Computed values

Task: estimate the GW (G₀W₀@r2SCAN) result for CsCeCuS3 in Cmcm.
Answer: calculated band gap 1.8 eV

Q: What does r2SCAN + SOC give for VBr2 in P-3m1?
A: The vanadium orbital moment m_orb for the [0.45 0.91 1] spin direction is -0.005 μ_B.

Task: estimate the DFT-r2SCAN result for VNi2Pt in I4/mmm.
Answer: V_zz(Pt) -18.1 ×10²¹ V/m² and η_Q(Pt) 0.02

Q: What does r2SCAN + SOC give for MoSeS in P-6m2, No. 187 (remark: The undoped crystal's own electrons and holes change the coefficient by 10 μV/K or more up to 10¹⁸ per cm³ at 600 K and up to 10¹⁹ at 900 K, and the second set's often at heavier doping and lower temperature too. Those values hang on the gap, and on giving electrons and holes the same relaxation time. r2SCAN usually makes a gap too narrow. HSE06 gives these bands a gap of 0.97 eV)?
A: The intrinsic a-axis conductivity per unit relaxation time (σ_a/τ) at room temperature is 1.5e-05 ×10¹⁸ per Ω m s and the relaxation-time-normalized electrical conductivity of the undoped crystal parallel to the c axis at room temperature is 3.8e-06 ×10¹⁸ per Ω m s.

Q: What does HSE06 + SOC give for holes in BaNiF6 in R-3m, No. 166?
A: The highest power factor normalised by the relaxation time at room temperature is 8.5 ×10¹⁰ W/(m K² s), the highest power factor normalised by the relaxation time at 600 K is 16 ×10¹⁰ W/(m K² s) and the highest power factor normalised by the relaxation time at 900 K is 19 ×10¹⁰ W/(m K² s).

Task: estimate the DFT-r2SCAN result for InAl3N4 in Cm.
Answer: specific heat c at room temperature 0.523 J/(g K)

Q: What does DFT-r2SCAN give for IrSbS in Pca21, No. 29 (remark: signs depend on the cell's orientation)?
A: The electro-optic tensor element r33 is 0.09 pm/V.

Q: What does DFT-r2SCAN give for recoil-free γ-ray resonance absorption by gold-197 in PtAu in Cmmm, No. 65?
A: The quadrupolar splitting for Au is 0.42 mm/s, the V_zz(Au) is 3.82 ×10²¹ V/m² and the η_Q(Au) is 0.45.

Q: What does r2SCAN + SOC give for holes in BiSbTe2S in R3m, No. 160 (remark: The undoped crystal's own electrons and holes change the coefficient by 10 μV/K or more up to 10¹⁸ per cm³ at 300 K, up to 10¹⁹ at 600 K and up to 10²⁰ at 900 K, and the second set's often at heavier doping and lower temperature too. Those values hang on the gap, and on giving electrons and holes the same relaxation time. r2SCAN usually makes a gap too narrow. HSE06 gives these bands a gap of 0.05 eV)?
A: The Seebeck coefficient S at T = 900 K and doping concentration 1e+18 cm⁻³ is 0 μV K⁻¹.

Q: What does DFT-r2SCAN give for Ba2HfIrO6 in Fm-3m, No. 225?
A: The N(E_F) including spin-orbit coupling is 0.21 per eV per atom.

Task: estimate the r2SCAN+rVV10 result for recoil-free γ-ray resonance absorption by gold-197 in Rb2AuInI6 in P1, No. 1.
Answer: quadrupolar splitting for Au -4.39 mm/s, V_zz(Au) -41.3 ×10²¹ V/m² and η_Q(Au) 0.04

Q: What does DFT-r2SCAN give for La8PtCu2 in C2/m, No. 12?
A: The V_zz(Pt) is 7.60 ×10²¹ V/m² and the η_Q(Pt) is 0.57.

Q: What does DFT-r2SCAN give for Zr3Ir2PdZnGa2 in Amm2, No. 38?
A: The V_zz(Ir) is 39.6 ×10²¹ V/m², the η_Q(Ir) is 0.02, the Ir quadrupolar coupling magnitude is 782 MHz and the highest zero-field quadrupole resonance frequency of the Ir nuclei is 391 MHz.

Q: What does r2SCAN+rVV10 give for Ag2HgAuI6 in P1, No. 1?
A: The V_zz(Hg) is -36.1 ×10²¹ V/m², the η_Q(Hg) is 0.86, the Hg quadrupolar coupling magnitude is 338 MHz, the highest zero-field quadrupole resonance frequency of the Hg nuclei is 189 MHz, the V_zz(Au) is -13.8 ×10²¹ V/m² and the η_Q(Au) is 0.66.

Task: estimate the DFT-r2SCAN result for recoil-free γ-ray resonance absorption by iridium-193 in LaIrPdSn2 in P4/nmm, No. 129.
Answer: quadrupolar splitting for Ir -0.80 mm/s, V_zz(Ir) -5.18 ×10²¹ V/m² and η_Q(Ir) 0.00

Task: estimate the DFT-r2SCAN result for Na3Sr(BO3)2 in P-3m1, No. 164.
Answer: mean-field estimate of the ordering temperature 152 K, Curie-Weiss temperature θ_CW 152 K, magnon bandwidth 696 meV, D_sw 121 meV Å² and exchange stiffness coefficient 0.29 pJ/m